transition-state theory on r2SCAN+rVV10 (no better than guessing on published processes) predicts that the initial uptake of tricarbonyl(cycloheptatriene)molybdenum with no inhibitor on bare W(110) versus amorphous Si3N4 with 4.3 NH2 and 4.3 NH per nm² (precursor at 10 Pa) (remark: this method missed its lab check on sticking probabilities; first steps on ideal surfaces, not a film's selectivity; one patch of a glass that a learned potential made; the slab has a lower form; this approach missed its lab check on selectivity; uptake on W(110) may be too high) has a log10 of the uptake rate on W(110) over that on Si3N4 (150 °C) of 13.5, a log10 of the uptake rate on W(110) over that on Si3N4 (250 °C) of 12.0 and a log10 of the uptake rate on W(110) over that on Si3N4 (350 °C) of 11.0.